Compound & Symmetry & System & Method & Result & experimental value \\
\hline
HgCd$_{2}$Te$_{3}$ & P3m1 & gallium incorporated on the cadmium sublattice ($\mathrm{Ga_{Cd}}$) (site 2 of 2), Ga doping level: 12.5% & GGA-PBEsol & cell length a 4.611 angstrom; lattice parameter c 11.18 angstrom; ⟨d$_{NN}$⟩ (dopant site, 4-fold coordination) 2.741 angstrom; volumetric strain based on volume per atom -0.114 % & - \\
hcp cadmium metal & - & - & GGA-PBEsol & cell length a 2.993 angstrom; lattice parameter c 5.288 angstrom; mass density 9.101 g/cm3; ⟨d$_{NN}$⟩ 2.993 angstrom; shortest interatomic contact 2.993 angstrom & a = 2.979, c = 5.619 Å (hexagonal), density = 8.65 g/cm³ (distorted hexagonal) \\